According to rev-vdW-DF2, the band of the Si-O stretch of OH bonded to Hf and Si (one mode per cell) at the reacting site after the step Ge-O-H* + Hf(NMe2)4 → Ge-O-Hf(NMe2)3* + HNMe2 (earlier: GeCl4 binds at O-H and loses Cl as HCl, then H2O replaces the grafted group's Cl with OH, releasing HCl (three times)) on α-cristobalite SiO2(101) surface with 4.9 single silanol groups per nm² (1.6 nm² surface cell) (remark: not checked against measurements; the product may have lower forms) has an infrared intensity (per cell, field normal to the surface) of 130 km/mol.